crystal	symmetry	method	density ρ [g/cm^3]	energy relative to competing phases [meV atom⁻¹]	cohesive energy [eV atom⁻¹]
Rb₂AgVSe₄	Fddd, orthorhombic	r2SCAN+rVV10	4.45	-27	3.58